DFT results

r2SCAN meta-GGA run on K2NiF4-type Rb2MgF4 (I4/mmm, tetragonal) finished: bulk modulus = 47 GPa
HSE06 hybrid DFT run on SrAl2S4 (Cccm) finished: calculated min. direct gap = 5.02 eV